DFT results

lone ruthenium atom on a free-standing one-layer GaS membrane with one missing S atom in the top face / r²SCAN+rVV10 (remark: not checked against measurements; the highest hop lies on one face, not in the crossing; leaving the opening costs more) / cross-layer diffusion barrier from the global-minimum site 5.31 eV
lone Re atom on a substrate-free pristine 1T-PtSe2 single layer / r²SCAN+rVV10 (remark: not checked against measurements; may not be converged) / cross-layer diffusion barrier from the global-minimum site 1.25 eV